First-principles data

crystal, space group, method, cell volume per atom [Å³/atom]
monoclinic ClGaHg₂, P2₁/m, r2SCAN+rVV10, 25.1